DFT results

Mg3ZnO4 in Pm-3m
functional: PBEsol
polycrystalline Poisson's ratio ν (Hill average): 0.229
longitudinal wave speed cL in a polycrystal: 8.442 km s⁻¹
polycrystalline transverse sound velocity: 5.007 km s⁻¹
Debye temperature ΘD from the average sound velocity: 781.0 K

La3AlC in Pm-3m
functional: PBEsol
polycrystalline Poisson's ratio ν (Hill average): 0.249
longitudinal wave speed cL in a polycrystal: 4.440 km s⁻¹
polycrystalline transverse sound velocity: 2.567 km s⁻¹
Debye temperature ΘD from the average sound velocity: 281.1 K

WO in Pm-3m
functional: r2SCAN
polycrystalline Poisson's ratio ν (Hill average): 0.337
longitudinal wave speed cL in a polycrystal: 5.824 km s⁻¹
polycrystalline transverse sound velocity: 2.886 km s⁻¹
Debye temperature ΘD from the average sound velocity: 425.7 K

Sc3TlN in Pm-3m
functional: PBEsol
polycrystalline Poisson's ratio ν (Hill average): 0.199
longitudinal wave speed cL in a polycrystal: 5.862 km s⁻¹
polycrystalline transverse sound velocity: 3.595 km s⁻¹
Debye temperature ΘD from the average sound velocity: 457.1 K